First-principles data

the RPA on the spins' coupling (on r2SCAN+U's orbitals) gives SrBiFeTiO6 (space group R3) a lead of parallel spins by the RPA of -10 meV per magnetic atom.

r2SCAN meta-GGA predicts that ScCuSi (space group Pnma) has a formation energy of -0.7 eV/atom.

r2SCAN meta-GGA predicts that Ti4MoCo (space group P3m1) has a volume of 15 Å³/atom.

the RPA on formation and cohesion (on r2SCAN's orbitals) predicts that HfMoAl (space group Amm2) has a cohesive energy by the RPA of 5.61 eV per atom and a formation energy by the RPA of -0.30 eV per atom.

HSE06 hybrid DFT predicts that Cd4TeSeS2 (space group I-4) has a theoretical least direct gap of 1.68 eV and a theoretical band gap with spin-orbit coupling of 1.55 eV.

PBEsol+DMFT at 600 K with a fixed double counting, paramagnetic predicts that TiGeSi (space group Cmcm) has a paramagnet's gap by DMFT of 0.0 eV, a mass enhancement by DMFT of 1.10, an electronic heat capacity coefficient γ by DMFT, per formula unit of 2.0 mJ/(mol K²), a largest instantaneous local moment along one axis by DMFT of 1.64 μB and a paramagnet's largest lasting local moment along one axis by DMFT of 0.10 μB.

r2SCAN+rVV10 gives wurtzite GaP (space group P63mc) a formation energy of -0.5 eV/atom. When GaP (F-43m) is measured, the formation enthalpy is -103.8 kJ/mol, or -0.5379 eV/atom (from red phosphorus).

r2SCANh predicts that RbLiCd3S4 (space group Cm) has a volume of 25 Å³/atom.

r2SCAN+rVV10 predicts that B1 SrSe has a binding energy of a hydrogen-like donor of 76.8 meV, an orbital radius of a hydrogen-like donor of 9.4 Å and a static permittivity that screens a point charge of 10.2.

r2SCAN meta-GGA predicts that the (001) surface of K2BaTa2O7 (space group I4/mmm) has a surface energy of 0.2 J/m2.

GW (G0W0@HSE06) predicts that Cd3Se2S (space group Cc) has a theoretical band gap of 2.2 eV.

r2SCAN+U predicts that LaFe3(BO3)4 (space group R32) has a formation energy of -2.5 eV/atom.

r2SCAN meta-GGA gives Nd2Fe15Al2 (space group R-3m) a volume of 14 Å³/atom.

r2SCAN meta-GGA gives the Mn2Rh (130) surface (space group Cmcm) a surface energy of 1.9 J/m2.

r2SCAN+U gives Co(NO3)2·2H2O (space group P21/c) a net magnetic moment of 0.0 μB/atom.

r2SCAN meta-GGA predicts that the CaAsP2 (010) surface (space group P-1) has a surface energy of 0.4 J/m2.

r2SCAN meta-GGA gives the A15 Ti3Pt (111) surface a work function of 3.6 eV.

r2SCAN meta-GGA gives DyThNi4 (space group Pmmm) (remark: 4f moments left out; the magnetic order is undecided) a largest atomic moment of 0.26 μB, a magnetisation of 0.00 T, a size of the spin polarisation at Fermi level of 0.00 % and a lead of parallel spins over the best other order of -2 meV per magnetic atom.

AFQMC on cohesion (against r2SCAN) gives LiYRuH6 (space group F-43m) a correction by AFQMC to the cohesive energy of 0.09 eV per atom.

r2SCAN meta-GGA predicts that TaNi9Sb2 (space group P4/mmm) has a bulk modulus of 198 GPa.

the RPA on formation and cohesion (on r2SCAN's orbitals) gives PbZrO4 (space group I41/a) (remark: from hcp Zr) a formation energy by the RPA of -2.28 eV per atom.

r2SCAN+U+rVV10 gives Ni(NO3)2·2H2O (space group P21/c) (remark: the magnetic order is undecided) a net magnetic moment of 0.1 μB/atom.

diffusion Monte Carlo on cohesion (with LDA's fixed nodes) predicts that B2 KBr has a cohesive energy by diffusion Monte Carlo of 3.15 eV per atom. In experiments on KBr (Fm-3m), the cohesive energy is 140.8 kcal/mol (298 K).

r2SCAN+rVV10 gives CuGaSnS4 (space group Imma) a formation energy of -0.6 eV/atom.

r2SCAN meta-GGA gives the Cu8Ag (211) surface (space group I4/mmm) a work function of 4.5 eV.

r2SCAN+rVV10 gives the ordered CdSe0.25S0.75 (100) surface (space group Pmn21) a surface energy of 0.5 J/m2.

r2SCAN meta-GGA gives the Ta2CoB2 (011) surface (space group Immm) a surface energy of 3.5 J/m2.

r2SCAN meta-GGA gives FeGa6Ge2 (space group P-62m) a volume of 17 Å³/atom.

GW (G0W0@r2SCAN) predicts that BaTa2O6 (space group P-31m) has a theoretical band gap of 6.7 eV. Measurements on BaTa2O6 (orthorhombic) find a band gap of 4.1 eV.

r2SCAN meta-GGA gives rhombohedral YOF (space group R-3m) a bulk modulus of 146 GPa.

r2SCANh gives KCu2NbS4 (space group Ama2) a formation energy of -1.0 eV/atom.

r2SCAN meta-GGA gives Th3Si2 (space group P4/mbm) a net magnetic moment of 0.0 μB/atom.